Computed values

According to DFT (r2SCAN), the (20$\bar{2}$5) twin GB in TaN (WC prototype) (remark: not checked against measurements) has a γ$_{GB}$ of 2.211 J m⁻² and an excess volume per unit area of 0.46 angstrom.